Relaxed structures from a DFT study of interstitial N at the C core of the Frank partial of vacancy type in SiC (P63mc)

They can include metastable forms and reference structures, such as a clean host or a free molecule. Learned potentials proposed many of the starting structures, and made any amorphous part.

The defect in the dipole's cell (C360NSi360, net moment 1 μB), relaxed in r2SCAN:
721
Lattice="15.9459 -19.0004 0.0069 16.0182 19.0004 0.1043 0 0 12.3107" pbc="T T T"
Si 21.26 -10.873 0.046
C 15.937 -9.072 0.032
Si 19.474 -8.427 0.05
Si 10.678 -5.601 0.022
C 21.253 -8.987 0.053
C 14.204 -6.493 0.05
C 19.485 -6.541 0.071
Si 15.988 -5.93 0.068
Si 21.24 -5.862 0.075
C 16.04 -4.06 0.103
C 21.258 -3.997 0.094
C 10.738 -3.746 0.071
Si 12.57 -3.352 0.102
Si 17.802 -3.436 0.109
C 17.882 -1.564 0.148
Si 21.362 -0.912 0.15
C 8.947 2.825 0.1
Si 10.708 3.723 0.142
Si 21.243 3.99 0.147
Si 16.025 4.054 0.149
C 10.674 5.59 0.11
Si 7.108 5.757 0.066
C 16.004 5.928 0.121
C 21.27 5.851 0.107
Si 12.447 6.366 0.115
Si 17.765 6.571 0.115
C 7.122 7.662 0.064
C 12.464 8.247 0.095
C 17.766 8.465 0.092
Si 10.657 8.678 0.085
Si 15.989 9.078 0.091
C 10.663 10.561 0.065
C 12.726 -1.527 0.186
Si 11.021 -0.89 0.223
Si 16.142 -0.937 0.157
C 16.125 0.928 0.188
Si 14.386 1.543 0.198
Si 19.538 1.552 0.219
C 14.287 3.404 0.155
C 19.488 3.422 0.154
C 11.011 0.901 0.264
C 21.274 0.917 0.302
Si 9.15 0.951 0.331
C 25.256 0.462 1.347
C 8.029 -3.391 1.44
Si 4.469 -2.286 1.438
C 4.408 -0.324 1.417
Si 0.769 0.331 1.442
Si 6.169 0.39 1.37
C 16.765 -16.745 1.481
C 18.603 -14.184 1.529
C 13.226 -14.038 1.505
Si 15.023 -13.485 1.518
C 15.039 -11.568 1.546
C 9.728 -11.104 1.521
Si 13.283 -10.826 1.539
C 7.946 -8.397 1.507
Si 11.519 -8.16 1.543
C 6.172 -5.684 1.485
Si 7.988 -5.269 1.482
C 2.636 -2.892 1.452
Si 24.231 -1.103 1.54
C 30.881 -0.304 1.546
Si 27.181 0.531 1.483
C 6.266 2.36 1.53
Si 2.64 2.896 1.488
Si 20.388 -13.488 1.559
C 20.393 -11.567 1.578
Si 18.601 -10.984 1.565
C 18.598 -9.087 1.582
C 13.269 -8.936 1.557
C 23.925 -8.745 1.601
Si 16.83 -8.453 1.578
Si 22.12 -8.3 1.597
C 16.849 -6.565 1.603
C 22.122 -6.433 1.61
C 11.533 -6.283 1.562
Si 18.614 -5.933 1.613
Si 13.349 -5.841 1.593
Si 23.869 -5.709 1.601
C 18.653 -4.062 1.641
C 13.413 -3.994 1.638
C 23.848 -3.889 1.598
Si 15.194 -3.421 1.648
Si 20.402 -3.402 1.641
Si 9.838 -3.042 1.607
Si 25.501 -2.976 1.593
C 29.111 -2.933 1.57
C 27.359 2.52 1.567
Si 29.179 3.027 1.581
Si 8.012 3.295 1.628
Si 23.872 3.799 1.579
C 8.016 5.212 1.614
C 23.927 5.645 1.591
Si 25.748 6 1.604
Si 9.767 6.09 1.641
Si 20.41 6.508 1.644
C 9.793 7.976 1.626
Si 7.98 8.377 1.605
C 15.12 8.421 1.634
C 20.415 8.391 1.624
Si 23.991 8.717 1.612
Si 13.326 8.937 1.63
Si 18.654 9.079 1.627
C 13.319 10.839 1.608
C 18.644 10.979 1.609
Si 11.511 11.297 1.602
Si 22.203 11.408 1.607
Si 16.86 11.636 1.606
C 11.498 13.213 1.59
C 16.847 13.559 1.587
Si 13.22 14.087 1.583
Si 18.645 14.181 1.582
Si 14.971 16.756 1.56
C 15.292 -1.557 1.696
C 20.496 -1.542 1.683
Si 13.565 -0.922 1.72
Si 18.737 -0.936 1.691
C 13.557 0.921 1.742
C 18.696 0.928 1.748
Si 16.957 1.561 1.725
C 11.663 3.309 1.691
C 16.891 3.438 1.691
C 22.087 3.36 1.69
Si 13.397 3.981 1.687
Si 18.636 4.056 1.688
C 13.363 5.834 1.658
C 18.635 5.932 1.657
Si 15.118 6.533 1.655
C 9.954 -1.206 1.779
Si 11.806 1.491 1.778
Si 22.165 1.515 1.879
C 8.754 -0.089 1.998
C 7.266 -0.563 2.532
Si 24.474 1.275 2.832
Si 7.181 -2.515 2.887
C 14.029 -16.69 3.012
Si 15.858 -16.092 3.025
Si 12.375 -13.299 3.048
Si 8.852 -7.865 3.048
C 8.846 -5.974 3.033
Si 5.318 -4.948 3.014
C 5.348 -2.999 2.98
C 1.682 -0.318 2.981
C 28.053 -0.27 3.045
Si 3.505 0.321 2.964
C 3.55 2.258 3.026
C 15.903 -14.167 3.054
Si 17.7 -13.544 3.071
C 17.712 -11.627 3.097
C 12.38 -11.387 3.073
Si 15.938 -10.965 3.09
Si 21.26 -10.874 3.125
Si 10.634 -10.577 3.063
C 15.937 -9.072 3.11
C 21.254 -8.988 3.131
C 10.603 -8.689 3.075
Si 14.181 -8.369 3.103
Si 19.475 -8.428 3.127
Si 24.8 -8.04 3.141
C 14.205 -6.494 3.128
C 19.486 -6.542 3.149
C 24.803 -6.169 3.139
Si 15.989 -5.93 3.145
Si 10.672 -5.587 3.098
Si 26.524 -5.269 3.136
C 10.724 -3.724 3.145
Si 22.996 -3.315 3.136
C 26.496 -3.339 3.13
Si 28.159 -2.334 3.104
C 23.159 -1.419 3.11
Si 29.95 0.357 3.082
Si 5.357 2.965 3.061
C 24.692 3.092 3.096
Si 26.537 3.324 3.115
C 5.358 4.907 3.096
C 26.595 5.245 3.139
Si 7.108 5.75 3.144
Si 23.069 6.327 3.142
C 7.123 7.657 3.142
C 23.073 8.2 3.149
C 10.663 10.561 3.143
C 21.304 10.845 3.149
C 15.975 10.982 3.148
Si 14.175 11.551 3.143
Si 19.54 11.588 3.145
C 14.149 13.493 3.125
C 19.532 13.51 3.126
Si 15.931 14.189 3.122
C 15.902 16.118 3.102
Si 17.724 16.755 3.096
Si 21.24 -5.862 3.152
C 16.041 -4.061 3.18
C 21.259 -3.996 3.171
Si 17.803 -3.436 3.186
Si 12.56 -3.345 3.178
C 17.882 -1.563 3.226
Si 16.142 -0.936 3.234
Si 21.363 -0.912 3.227
C 8.97 2.852 3.189
C 14.286 3.406 3.23
C 19.488 3.422 3.231
Si 10.72 3.734 3.22
Si 21.243 3.99 3.224
Si 16.025 4.055 3.225
C 10.679 5.596 3.188
C 16.004 5.929 3.198
C 21.27 5.851 3.185
Si 12.45 6.369 3.192
Si 17.765 6.571 3.192
C 12.465 8.249 3.173
C 17.766 8.465 3.17
Si 10.657 8.678 3.162
Si 21.319 8.955 3.16
Si 15.989 9.078 3.169
C 12.696 -1.519 3.255
Si 10.981 -0.883 3.294
C 11.033 0.906 3.349
C 16.123 0.93 3.262
Si 14.383 1.546 3.27
Si 19.539 1.552 3.296
C 21.275 0.917 3.379
Si 9.211 1.005 3.436
Si 6.326 0.249 4.319
C 4.469 -0.346 4.448
C 25.255 0.462 4.425
Si 7.977 -5.228 4.543
C 8.003 -3.317 4.484
C 2.628 -2.897 4.532
Si 4.457 -2.3 4.51
Si 0.765 0.329 4.523
C 16.762 -16.746 4.561
C 18.602 -14.185 4.608
C 13.225 -14.038 4.583
Si 15.021 -13.484 4.596
Si 20.389 -13.492 4.636
C 15.037 -11.567 4.623
C 9.726 -11.104 4.599
Si 18.601 -10.984 4.643
Si 13.282 -10.824 4.616
C 13.268 -8.935 4.634
C 7.944 -8.395 4.585
Si 11.517 -8.155 4.618
C 11.53 -6.275 4.635
C 6.17 -5.674 4.561
C 29.11 -2.934 4.648
Si 24.23 -1.103 4.617
C 30.878 -0.305 4.627
Si 27.18 0.531 4.561
C 6.324 2.307 4.567
C 27.357 2.52 4.645
Si 2.638 2.893 4.566
Si 14.97 16.756 4.64
C 20.393 -11.569 4.657
C 18.599 -9.088 4.66
C 23.926 -8.746 4.679
Si 16.831 -8.453 4.655
Si 22.121 -8.299 4.674
C 16.851 -6.566 4.68
C 22.122 -6.432 4.688
Si 18.616 -5.933 4.69
Si 13.348 -5.838 4.668
Si 23.87 -5.708 4.679
C 18.655 -4.062 4.717
C 13.411 -3.99 4.711
C 23.848 -3.888 4.676
Si 15.193 -3.42 4.722
Si 20.403 -3.402 4.718
Si 9.825 -3.02 4.681
Si 25.501 -2.976 4.671
Si 29.177 3.027 4.659
Si 8.026 3.304 4.706
Si 23.871 3.799 4.656
C 8.02 5.216 4.694
C 23.927 5.644 4.668
C 13.365 5.837 4.736
C 18.635 5.932 4.735
Si 25.748 6 4.682
Si 9.77 6.092 4.72
Si 15.12 6.534 4.733
Si 20.41 6.509 4.722
C 9.794 7.978 4.704
Si 7.98 8.375 4.683
C 15.121 8.421 4.712
C 20.414 8.391 4.702
Si 23.99 8.718 4.69
Si 13.327 8.938 4.708
Si 18.653 9.079 4.705
C 13.32 10.839 4.686
C 18.642 10.978 4.688
Si 11.511 11.296 4.68
Si 22.204 11.414 4.684
Si 16.859 11.634 4.684
C 11.498 13.213 4.668
C 16.844 13.558 4.665
Si 13.219 14.087 4.661
Si 18.641 14.177 4.66
C 15.285 -1.555 4.768
C 20.498 -1.542 4.759
Si 13.556 -0.92 4.789
Si 18.74 -0.935 4.767
C 13.566 0.922 4.819
C 18.696 0.929 4.823
Si 16.958 1.563 4.8
C 11.67 3.313 4.771
C 16.891 3.439 4.767
C 22.087 3.36 4.768
Si 13.402 3.985 4.765
Si 18.636 4.056 4.765
C 9.953 -1.188 4.866
Si 11.824 1.498 4.862
Si 22.164 1.515 4.958
C 8.762 -0.076 5.099
C 7.281 -0.557 5.675
Si 24.474 1.275 5.91
Si 7.188 -2.509 5.982
C 1.708 -0.318 6.048
Si 3.553 0.317 6.019
C 14.028 -16.69 6.09
Si 15.856 -16.091 6.101
C 15.901 -14.166 6.131
Si 17.697 -13.542 6.146
Si 12.374 -13.298 6.126
Si 10.633 -10.574 6.14
C 10.601 -8.685 6.149
Si 8.848 -7.854 6.121
C 8.839 -5.953 6.099
Si 5.319 -4.944 6.093
C 5.351 -2.997 6.058
C 28.053 -0.27 6.124
C 3.568 2.251 6.091
Si 5.385 2.928 6.113
C 17.71 -11.626 6.174
C 12.379 -11.386 6.151
Si 15.937 -10.965 6.167
Si 21.261 -10.87 6.199
C 15.937 -9.072 6.187
C 21.254 -8.986 6.207
Si 14.182 -8.369 6.178
Si 19.474 -8.427 6.205
Si 24.8 -8.039 6.218
C 14.207 -6.494 6.201
C 19.486 -6.541 6.227
C 24.803 -6.168 6.217
Si 15.99 -5.93 6.22
Si 21.24 -5.861 6.23
Si 10.67 -5.581 6.17
Si 26.524 -5.269 6.214
C 21.259 -3.996 6.249
C 10.721 -3.717 6.214
Si 22.995 -3.315 6.214
C 26.496 -3.339 6.208
Si 28.159 -2.334 6.182
C 23.159 -1.419 6.188
Si 29.949 0.357 6.16
C 24.691 3.092 6.174
Si 26.536 3.324 6.193
C 5.367 4.89 6.161
C 26.595 5.245 6.217
Si 7.109 5.749 6.221
Si 23.068 6.327 6.219
C 7.122 7.657 6.22
C 23.072 8.199 6.226
C 17.766 8.465 6.248
Si 10.658 8.679 6.24
Si 21.319 8.956 6.237
Si 15.989 9.078 6.247
C 10.664 10.561 6.221
C 21.305 10.848 6.226
C 15.975 10.982 6.227
Si 14.175 11.552 6.222
Si 19.54 11.589 6.223
C 14.15 13.494 6.203
C 19.533 13.511 6.204
Si 15.932 14.19 6.201
C 15.905 16.12 6.182
Si 17.729 16.756 6.174
C 16.044 -4.061 6.253
Si 17.804 -3.436 6.261
Si 12.561 -3.344 6.251
C 17.885 -1.564 6.299
C 12.702 -1.518 6.329
Si 16.146 -0.936 6.305
Si 21.362 -0.912 6.305
C 16.129 0.93 6.338
Si 14.392 1.548 6.347
C 8.979 2.857 6.271
C 14.289 3.407 6.309
C 19.487 3.422 6.309
Si 10.727 3.739 6.3
Si 21.243 3.99 6.302
Si 16.027 4.056 6.303
C 10.682 5.599 6.267
C 16.005 5.929 6.276
C 21.27 5.85 6.263
Si 12.452 6.371 6.271
Si 17.766 6.572 6.27
C 12.466 8.25 6.251
Si 10.99 -0.879 6.372
C 11.047 0.911 6.428
Si 19.537 1.552 6.374
C 21.274 0.917 6.457
Si 9.229 1.017 6.529
Si 6.343 0.254 7.399
C 4.488 -0.343 7.524
C 25.255 0.462 7.503
C 16.767 -16.745 7.633
C 6.173 -5.671 7.639
Si 7.981 -5.225 7.623
C 8.01 -3.313 7.571
C 2.636 -2.894 7.612
Si 4.468 -2.297 7.591
Si 0.779 0.331 7.593
Si 27.18 0.531 7.639
C 6.328 2.312 7.643
Si 2.642 2.895 7.631
C 18.602 -14.183 7.678
C 13.225 -14.037 7.66
Si 15.022 -13.484 7.673
Si 20.386 -13.483 7.696
C 15.038 -11.567 7.701
C 20.391 -11.563 7.725
C 9.727 -11.103 7.675
Si 18.6 -10.981 7.717
Si 13.283 -10.825 7.693
C 18.597 -9.086 7.737
C 13.27 -8.935 7.71
Si 16.83 -8.452 7.733
C 7.944 -8.395 7.657
Si 11.519 -8.158 7.691
C 11.535 -6.281 7.703
Si 13.352 -5.841 7.74
Si 25.501 -2.975 7.749
C 29.112 -2.933 7.726
Si 24.23 -1.103 7.695
C 30.886 -0.303 7.702
C 27.358 2.52 7.723
Si 29.177 3.028 7.737
Si 23.871 3.799 7.734
C 23.927 5.644 7.746
C 11.499 13.213 7.746
C 16.847 13.56 7.743
Si 13.22 14.088 7.739
Si 18.646 14.18 7.739
Si 14.974 16.757 7.718
C 23.926 -8.744 7.756
Si 22.12 -8.299 7.751
C 16.85 -6.565 7.758
C 22.122 -6.432 7.766
Si 18.615 -5.933 7.768
Si 23.869 -5.708 7.756
C 18.654 -4.061 7.795
C 13.419 -3.994 7.778
C 23.848 -3.888 7.754
Si 15.199 -3.421 7.795
Si 20.402 -3.402 7.796
Si 9.835 -3.026 7.758
C 15.301 -1.558 7.838
C 20.496 -1.542 7.837
Si 18.737 -0.936 7.845
Si 8.028 3.303 7.785
C 16.89 3.438 7.846
C 22.086 3.36 7.845
Si 13.406 3.986 7.844
Si 18.636 4.056 7.844
C 8.021 5.215 7.774
C 13.367 5.837 7.814
C 18.636 5.932 7.813
Si 25.748 6 7.759
Si 9.771 6.092 7.798
Si 15.121 6.535 7.812
Si 20.41 6.509 7.8
C 9.794 7.978 7.782
Si 7.98 8.378 7.759
C 15.121 8.422 7.79
C 20.415 8.392 7.779
Si 23.99 8.718 7.765
Si 13.327 8.939 7.786
Si 18.653 9.08 7.783
C 13.32 10.84 7.764
C 18.643 10.98 7.766
Si 11.512 11.297 7.758
Si 22.206 11.416 7.762
Si 16.86 11.636 7.762
C 9.972 -1.195 7.942
Si 13.579 -0.922 7.856
C 13.579 0.921 7.894
C 18.696 0.928 7.902
Si 11.84 1.501 7.938
Si 16.958 1.561 7.88
C 11.674 3.315 7.851
Si 22.164 1.515 8.035
C 8.778 -0.089 8.173
C 7.313 -0.538 8.758
Si 24.474 1.275 8.988
C 5.368 -2.987 9.141
Si 7.208 -2.5 9.087
C 1.713 -0.313 9.123
Si 3.554 0.328 9.088
C 14.031 -16.689 9.166
Si 15.861 -16.091 9.177
C 15.904 -14.167 9.208
Si 17.701 -13.543 9.221
Si 12.375 -13.299 9.203
C 12.381 -11.387 9.228
Si 15.938 -10.965 9.245
Si 10.636 -10.577 9.217
C 10.606 -8.689 9.225
Si 8.854 -7.868 9.192
C 8.853 -5.979 9.164
Si 10.682 -5.599 9.239
Si 5.327 -4.94 9.174
C 28.055 -0.269 9.2
Si 29.953 0.358 9.236
C 3.563 2.265 9.159
Si 5.357 2.993 9.159
C 5.355 4.927 9.22
C 17.712 -11.626 9.25
Si 21.259 -10.871 9.275
C 15.937 -9.071 9.265
C 21.252 -8.986 9.285
Si 14.181 -8.369 9.256
Si 19.473 -8.426 9.282
Si 24.8 -8.039 9.296
C 14.204 -6.493 9.28
C 19.485 -6.54 9.304
C 24.803 -6.168 9.294
Si 15.988 -5.929 9.299
Si 21.239 -5.861 9.308
Si 26.524 -5.268 9.291
C 16.041 -4.06 9.333
C 21.258 -3.996 9.327
C 10.749 -3.745 9.274
Si 12.58 -3.353 9.32
Si 17.803 -3.436 9.34
Si 22.995 -3.315 9.292
C 26.496 -3.338 9.285
Si 28.16 -2.333 9.259
C 23.158 -1.419 9.266
C 24.692 3.092 9.252
Si 26.537 3.324 9.271
C 26.595 5.245 9.294
C 10.68 5.595 9.345
Si 7.106 5.761 9.293
C 21.27 5.851 9.34
Si 23.069 6.327 9.296
Si 12.451 6.369 9.349
Si 17.765 6.572 9.349
C 7.122 7.664 9.295
C 12.465 8.249 9.328
C 23.073 8.201 9.303
C 17.766 8.465 9.326
Si 10.657 8.679 9.318
Si 21.32 8.956 9.314
Si 15.989 9.079 9.325
C 10.664 10.562 9.298
C 21.306 10.847 9.303
C 15.976 10.984 9.305
Si 14.176 11.552 9.3
Si 19.543 11.592 9.301
C 14.152 13.495 9.281
C 19.539 13.516 9.282
Si 15.935 14.192 9.279
C 15.91 16.123 9.26
Si 17.738 16.76 9.254
C 17.883 -1.564 9.379
C 12.748 -1.53 9.39
Si 11.055 -0.891 9.42
Si 16.143 -0.937 9.386
Si 21.361 -0.912 9.383
C 16.127 0.928 9.419
Si 14.389 1.544 9.43
C 8.976 2.842 9.354
C 14.288 3.405 9.389
C 19.487 3.422 9.387
Si 10.728 3.733 9.381
Si 21.243 3.99 9.38
Si 16.026 4.054 9.382
C 16.005 5.928 9.355
C 11.07 0.902 9.496
C 21.274 0.917 9.535
Si 19.537 1.552 9.452
Si 9.259 0.995 9.592
Si 6.252 0.502 10.53
C 8.068 -3.4 10.622
C 4.483 -0.308 10.608
C 25.256 0.462 10.58
C 16.769 -16.744 10.711
C 13.226 -14.038 10.738
C 7.948 -8.396 10.735
C 6.181 -5.678 10.716
Si 8.003 -5.272 10.686
C 2.651 -2.88 10.692
Si 4.497 -2.274 10.671
Si 0.777 0.333 10.669
Si 27.181 0.531 10.716
C 6.271 2.445 10.688
Si 2.644 2.897 10.71
C 18.605 -14.183 10.758
Si 15.024 -13.485 10.751
Si 20.389 -13.486 10.78
C 15.039 -11.568 10.778
C 20.394 -11.566 10.807
C 9.728 -11.104 10.753
Si 18.601 -10.983 10.797
Si 13.284 -10.825 10.771
C 18.597 -9.087 10.815
C 13.27 -8.936 10.788
C 23.925 -8.744 10.834
Si 16.83 -8.452 10.811
Si 22.119 -8.3 10.829
Si 11.519 -8.16 10.772
C 16.849 -6.565 10.836
C 22.121 -6.433 10.843
C 11.533 -6.282 10.788
Si 18.614 -5.933 10.846
Si 13.349 -5.841 10.822
Si 23.869 -5.709 10.834
C 23.848 -3.889 10.831
Si 9.89 -3.081 10.82
Si 25.501 -2.976 10.827
C 29.112 -2.932 10.803
Si 24.23 -1.103 10.773
C 30.886 -0.302 10.778
C 27.359 2.521 10.8
Si 29.179 3.027 10.814
Si 23.871 3.799 10.812
C 8.017 5.229 10.845
C 23.927 5.645 10.824
Si 25.748 6 10.837
Si 7.979 8.378 10.837
Si 23.992 8.717 10.843
C 13.32 10.839 10.842
C 18.645 10.981 10.843
Si 11.512 11.297 10.835
Si 22.206 11.411 10.84
Si 16.862 11.638 10.84
C 11.499 13.213 10.823
C 16.851 13.564 10.821
Si 13.22 14.088 10.816
Si 18.652 14.188 10.817
Si 14.974 16.758 10.794
C 18.653 -4.061 10.874
C 13.415 -3.993 10.865
Si 15.196 -3.421 10.878
Si 20.402 -3.402 10.874
C 15.295 -1.558 10.925
C 20.496 -1.542 10.916
Si 13.569 -0.926 10.947
Si 18.737 -0.936 10.924
Si 8.014 3.327 10.855
C 11.67 3.307 10.931
C 16.891 3.437 10.924
C 22.087 3.36 10.923
Si 13.401 3.982 10.924
Si 18.636 4.055 10.922
C 13.364 5.834 10.892
C 18.636 5.932 10.891
Si 9.768 6.095 10.875
Si 15.119 6.533 10.889
Si 20.41 6.508 10.877
C 9.794 7.979 10.859
C 15.12 8.421 10.868
C 20.415 8.391 10.856
Si 13.326 8.938 10.864
Si 18.654 9.08 10.86
C 10.122 -1.269 10.971
C 13.57 0.917 10.979
C 18.696 0.928 10.981
Si 11.825 1.489 11.027
Si 16.957 1.56 10.959
Si 22.164 1.515 11.113
C 8.943 -0.302 11.181
C 7.714 -0.894 11.732
Si 7.288 -2.659 12.146
N 6.887 0.19 12.116
Si 24.474 1.275 12.065
C 14.031 -16.69 12.244
C 5.394 -2.978 12.218
C 1.699 -0.313 12.203
Si 3.529 0.333 12.185
C 3.559 2.265 12.249
Si 15.861 -16.092 12.255
C 15.905 -14.167 12.286
Si 17.702 -13.544 12.301
Si 12.376 -13.299 12.281
C 17.713 -11.627 12.329
C 12.381 -11.388 12.306
Si 15.938 -10.965 12.323
Si 10.636 -10.577 12.296
C 10.606 -8.69 12.306
Si 14.181 -8.369 12.335
Si 8.854 -7.868 12.277
C 8.849 -5.979 12.259
Si 5.33 -4.944 12.25
Si 28.159 -2.333 12.336
C 23.158 -1.419 12.344
C 28.055 -0.27 12.277
Si 29.952 0.358 12.313
Si 5.356 2.982 12.279
C 24.692 3.092 12.329
Si 26.537 3.324 12.348
C 5.359 4.917 12.321
C 15.907 16.122 12.336
Si 17.733 16.76 12.328
Si 24.8 -8.04 12.374
C 24.803 -6.168 12.372
Si 26.524 -5.268 12.369
Si 22.995 -3.315 12.369
C 26.496 -3.339 12.362
C 26.596 5.245 12.372
Si 23.069 6.327 12.374
C 23.074 8.2 12.381
Si 21.319 8.954 12.391
C 21.306 10.844 12.38
C 15.976 10.983 12.381
Si 14.176 11.552 12.377
Si 19.543 11.591 12.378
C 14.151 13.495 12.358
C 19.541 13.517 12.359
Si 15.934 14.192 12.355
